Computed values

GGA-PBEsol gives the (001) face of tetragonal sodium perrhenate (NaReO4) [I4_1/a] (5.8 Å slab) an ionization potential of 7.98 eV.